First-principles data

CrSi2-type Ge2Ta, isolated Mo solute atom
functional: DFT-r2SCAN
heat of solution of molybdenum on the tantalum sublattice: -0.16 eV
E_sol(Mo_Ta) at the solubility limit: 0.27 eV
volume change per Mo atom substituting for Ta: -2.6 Å3
binding energy between a vacancy and substitutional molybdenum on the tantalum site: 0.12 eV

C5TaTi2W2 (P63/mmc), isolated Mo solute atom
functional: DFT-r2SCAN
heat of solution of molybdenum on the tantalum sublattice: -1.28 eV
E_sol(Mo_Ta) at the solubility limit: -0.86 eV
volume change per Mo atom substituting for Ta: -2.0 Å3